With r2SCAN+rVV10, we obtain for a C atom (bonded to H, N and C; one of 2 alike) of intact adsorbed pyridine on am-SiO2 with a surface F concentration of 4.1 at./nm² (areal coverage of 0.69 per square nanometer) (remark: one small patch, and a learned potential made the glass; the surface is metastable, as it has a lower form) a bond distance R(C–H) of 1.08 Å, a bond distance R(C–N) of 1.34 Å, a d(C–C) of 1.38 Å and a height above the topmost non-hydrogen atom of the adsorbate-free surface of 0.2 Å.

With r2SCAN+rVV10, we obtain for a C atom (in C9H9O3Ru; bonded to 2 H and C, and to Ru of the surface) of the adsorbed product of the step Ru(dmbd)(CO)3 → C9H9O3Ru* + H* (Ru(dmbd)(CO)3 dissociates at a C-H bond of one of the diene's methyls; dmbd = 2,3-dimethylbutadiene) on Ru(0001), with a quarter layer of O in hcp hollows (2×2) (coverage 0.99 per nm²) (remark: the product may have lower forms) a bond distance R(C–H) of 1.09 Å, a d(C–C) of 1.47 Å, a bond length between adsorbate C and surface Ru of 2.26 Å and a height above the topmost non-hydrogen atom of the adsorbate-free surface of 1.1 Å.

With r2SCAN+rVV10, we obtain for a C atom (bonded to 3 H and C; one of 3 alike) of gaseous tert-butylhydrazine (tBuNHNH2) (free molecule) a bond distance R(C–H) of 1.09 Å and a d(C–C) of 1.53 Å.

Calculations on a C atom (in C5H9N2, which has no bond to the surface; bonded to H, C and N; one of 2 alike) of reacted 1,3-dimethylimidazol-2-ylidene (turned into C5H9N2 (with H from the slab, with no bond to the surface)) on OH/H-terminated Si(100)-(2×1) (one of each per dimer, all OH on the same side of the dimer row) (areal coverage of 0.85 per square nanometer) with r2SCAN+rVV10 (remark: other products may be lower) yield a bond distance R(C–H) of 1.08 Å, a d(C–C) of 1.36 Å, a bond distance R(C–N) of 1.37 Å and a height above the topmost non-hydrogen atom of the adsorbate-free surface of 2.3 Å.

With r2SCAN+rVV10, we obtain for a C atom (in C5HF6O2; bonded to H and 2 C) of reacted hexafluoroacetylacetone (enol) (split into C5HF6O2 (on Zr) and H (on O)) on surface-hydroxylated m-ZrO2(-111) (4.5 OH_br/nm²) (areal coverage of 0.75 per square nanometer) (remark: other products may be lower) a bond distance R(C–H) of 1.08 Å, a min. C-C bond distance of 1.39 Å, a longest C–C bond of 1.42 Å and a height above the topmost non-hydrogen atom of the adsorbate-free surface of 2.0 Å.

With r2SCAN+rVV10, we obtain for a C atom (bonded to 2 H, C and In; one of 3 alike) of intact adsorbed InEt3 on hydroxylated α-Al2O3(0001), with 15.3 bridging OH per nm² (coverage 0.73 per nm²) a bond distance R(C–H) of 1.10 Å, a d(C–C) of 1.53 Å, a bond distance R(C–In) of 2.21 Å and a height above the topmost non-hydrogen atom of the adsorbate-free surface of 3.0 Å.

With r2SCAN+rVV10, we obtain for a C atom (in C3H7Cl2Si; bonded to 3 H and C) of the adsorbed product of the step O-H* + Si(nPr)Cl3 → O-Si(nPr)Cl2* + HCl on OH-terminated m-HfO2(-111) (terminal OH: 2.3 nm⁻², bridging OH: 2.3 nm⁻²) (areal coverage of 0.76 per square nanometer) (remark: the product may have lower forms) a bond distance R(C–H) of 1.09 Å, a d(C–C) of 1.53 Å and a height above the topmost non-hydrogen atom of the adsorbate-free surface of 4.4 Å.

With RPBE at r2SCAN's lattice, we obtain for a C_i-H_i pair in diamond (carbon) (defect charge +1, Cs point symmetry) a C–H bond length at the defect of 1.020 Å.

Calculations on a C atom (in C4H10AlO; bonded to 3 H and Al) of reacted AlMe2(OiPr) (split into C4H10AlO (on Rh) and CH3 (on Rh)) on pristine rhodium (111) substrate (areal coverage of 1.01 per square nanometer) with r2SCAN+rVV10 (remark: other products may be lower) yield a bond distance R(C–H) of 1.09 Å, a bond distance R(C–Al) of 1.96 Å and a height above the topmost non-hydrogen atom of the adsorbate-free surface of 3.8 Å.

With r2SCAN+rVV10, we obtain for a C atom (bonded to 3 H and C) of intact adsorbed acetic acid on bare cubic TaN(100), distorted (coverage 0.65 per nm²) (remark: the thin slab distorts; the surface is metastable, as it has a lower form; at best metastable, as a reacted form is lower) a bond distance R(C–H) of 1.09 Å, a d(C–C) of 1.50 Å and a height above the topmost non-hydrogen atom of the adsorbate-free surface of 2.8 Å.

Calculations on a C atom (bonded to H, O and 2 C) of intact adsorbed iPrOH on pristine molybdenum (110) substrate (areal coverage of 0.89 per square nanometer) with r2SCAN+rVV10 yield a bond distance R(C–H) of 1.10 Å, a bond distance R(C–O) of 1.49 Å, a d(C–C) of 1.51 Å and a height above the topmost non-hydrogen atom of the adsorbate-free surface of 3.1 Å.

With r2SCAN+rVV10, we obtain for a C atom (bonded to H and 2 C, and to Co of the surface) of intact adsorbed hexafluoroacetylacetone (enol) on bare CoSi2(111), ending in a Si-Co-Si trilayer (coverage 0.91 per nm²) a bond distance R(C–H) of 1.09 Å, a min. C-C bond distance of 1.42 Å, a longest C–C bond of 1.49 Å, a bond length between adsorbate C and surface Co of 2.12 Å and a height above the topmost non-hydrogen atom of the adsorbate-free surface of 1.7 Å.

Calculations on a C atom (bonded to 2 H and C, and to Ga of the surface) of intact adsorbed C2H4 on pristine surface of amorphous InGaZnO4 (areal coverage of 0.86 per square nanometer) with r2SCAN+rVV10 (remark: one small patch, and a learned potential made the glass; a bond of the surface opens) yield a bond distance R(C–H) of 1.09 Å, a d(C–C) of 1.53 Å, a bond length between adsorbate C and surface Ga of 1.95 Å and a height above the topmost non-hydrogen atom of the adsorbate-free surface of 0.1 Å.

Calculations on a C atom (bonded to H and 2 C; one of 2 alike) of gaseous bis(acetylacetonato)tin (Sn(acac)2) (free molecule) with r2SCAN+rVV10 yield a bond distance R(C–H) of 1.08 Å, a min. C-C bond distance of 1.39 Å and a longest C–C bond of 1.41 Å.

With r2SCAN+rVV10, we obtain for a C atom (bonded to H and 2 C, and to W of the surface; C-C 1.43 to 1.47 Å, C-surface W 2.20 Å; one of 3 alike) of intact adsorbed benzene on pristine tungsten (110) substrate (areal coverage of 0.88 per square nanometer) a bond distance R(C–H) of 1.08 Å and a height above the topmost non-hydrogen atom of the adsorbate-free surface of 2.2 Å.

Calculations on a C atom (in C3H9Si; bonded to 3 H and Si; one of 3 alike) of the adsorbed product of the step O-H* + SiMe3(NMe2) → O-SiMe3* + HNMe2 on (0001) surface of β-Si3N4 with OH and NH coverages of 6.0 and 6.0 nm⁻² (areal coverage of 0.67 per square nanometer) with r2SCAN+rVV10 (remark: the surface is metastable, as it has a lower form; the product may have lower forms) yield a bond distance R(C–H) of 1.09 Å, a bond distance R(C–Si) of 1.86 Å and a height above the topmost non-hydrogen atom of the adsorbate-free surface of 2.2 Å.

Calculations on a C atom (in C14H17Ru; bonded to H, 2 C and Ru; one of 4 alike) of reacted Ru(EtCp)2 (split into C14H17Ru (on Ir) and H (on Ir)) on pristine iridium (111) substrate (areal coverage of 0.98 per square nanometer) with r2SCAN+rVV10 (remark: other products may be lower) yield a bond distance R(C–H) of 1.08 Å, a d(C–C) of 1.43 Å, a bond distance R(C–Ru) of 2.19 Å and a height above the topmost non-hydrogen atom of the adsorbate-free surface of 4.1 Å.

With r2SCAN+rVV10, we obtain for a C atom (bonded to H, 2 C and Mg; one of 4 alike) of intact adsorbed MgCp2 on AlN(10-10) (clean surface) (areal coverage of 1.08 per square nanometer) (remark: partly dissociated, with a bond stretched by over 18%) a bond distance R(C–H) of 1.08 Å, a min. C-C bond distance of 1.40 Å, a longest C–C bond of 1.43 Å, a bond distance R(C–Mg) of 2.38 Å and a height above the topmost non-hydrogen atom of the adsorbate-free surface of 2.9 Å.

With r2SCAN+rVV10, we obtain for a C atom (bonded to H, 2 C and Pt) of intact adsorbed Pt(MeCp)Me3 on bare NiSi(010), in the setting Pnma, whose b is the shortest axis (coverage 0.89 per nm²) (remark: the thin slab distorts; the surface is metastable, as it has a lower form; partly dissociated, with a bond stretched by over 18%; at best metastable, as a reacted form is lower) a bond distance R(C–H) of 1.11 Å, a min. C-C bond distance of 1.38 Å, a longest C–C bond of 1.49 Å, a bond distance R(C–Pt) of 2.32 Å and a height above the topmost non-hydrogen atom of the adsorbate-free surface of 2.3 Å.

With r2SCAN+rVV10, we obtain for a C atom (bonded to H and 2 C, and to Cu of the surface; one of 2 alike) of intact adsorbed benzaldehyde on pristine copper (111) substrate (areal coverage of 1.14 per square nanometer) a bond distance R(C–H) of 1.08 Å, a min. C-C bond distance of 1.40 Å, a longest C–C bond of 1.42 Å, a bond length between adsorbate C and surface Cu of 2.28 Å and a height above the topmost non-hydrogen atom of the adsorbate-free surface of 2.3 Å.

With r2SCAN+rVV10, we obtain for a C atom (bonded to 3 H and C) of intact adsorbed Pt(MeCp)Me3 on TiN(100) (clean surface) (areal coverage of 0.86 per square nanometer) (remark: partly dissociated, with a bond stretched by over 18%) a bond distance R(C–H) of 1.10 Å, a d(C–C) of 1.49 Å and a height above the topmost non-hydrogen atom of the adsorbate-free surface of 2.6 Å.

Calculations on a C atom (in CHO2; bonded to H and 2 O) of reacted HCOOH (split into CHO2 (on Mg) and H (on O)) on MgO(100) (clean surface) (areal coverage of 0.71 per square nanometer) with r2SCAN+rVV10 (remark: other products may be lower) yield a bond distance R(C–H) of 1.10 Å, a minimum bond distance r_min(C–O) of 1.25 Å, a maximum C–O bond length of 1.27 Å and a height above the topmost non-hydrogen atom of the adsorbate-free surface of 2.7 Å.